Formula  System  Theory  Result
zinc-blende-type GaN alloyed with Be and Ti at cation fractions of 8.33% and 8.33%, respectively  unstressed, disorder represented by a single Ga40Be4Ti4N48 quasirandom cell  r2SCAN+rVV10  effective coordination number around Ga 4.0; average bond length lav of Ga 1.942 Å; effective coordination number around Ti 4.0; average bond length lav of Ti 1.919 Å; effective coordination number around Be 3.9; average bond length lav of Be 1.812 Å
zinc blende GaN with Li on 2.08% of the cation sites and Ti on 4.17% of the cation sites  stress-free, one quasi-random Ga45Ti2LiN48 cell  r2SCAN+rVV10  effective coordination number around Ga 4.0; average bond length lav of Ga 1.944 Å; effective coordination number around Li 4.0; average bond length lav of Li 2.018 Å; effective coordination number around Ti 4.0; average bond length lav of Ti 1.923 Å
antipolar Pbca phase of ZrO2 with Ga substituted on 6.25% of the cation sites and 1.56% of the O sites vacant for charge compensation  epitaxially strained to the (111) plane of the polar phase at -1% biaxial strain, in its own lowest-energy orientation, single Zr30Ga2O63 SQS  r2SCAN+rVV10  effective coordination number around Ga 5.5; average bond length lav of Ga 2.012 Å; effective coordination number around Zr 6.8; average bond length lav of Zr 2.139 Å; effective coordination number around O 3.4; average bond length lav of O 2.129 Å
wurtzite GaN with Ca on 18.8% of the cation sites and compensating vacancies on 6.25% of the N sites  unstressed, disorder represented by a single Ga39Ca9N45 quasirandom cell  r2SCAN+rVV10  effective coordination number around Ga 3.8; average bond length lav of Ga 1.944 Å; effective coordination number around Ca 3.6; average bond length lav of Ca 2.301 Å; effective coordination number around N 3.6; average bond length lav of N 1.957 Å